Calculated properties

## CaPd$_{2}$Au$_{4}$ (No. 139)
r2SCAN meta-GGA results
density of states within about 0.2 eV of the Fermi energy: 0.326 states/eV per atom

## Ti$_{3}$BC$_{3}$ (No. 123)
MS-B86bl results
E$_{form}$: -0.76 eV per atom